crystal & symmetry & system & functional & average outward displacement of the defect's nearest neighbors [Å] & largest displacement magnitude among host-lattice atoms [Å] \\
\hline
Co4NiSi10 & P-1 & neutral Ni-on-Co antisite (site 2 of 2), 30-atom simulation cell & DFT-PBE & 0.025 & 0.030 \\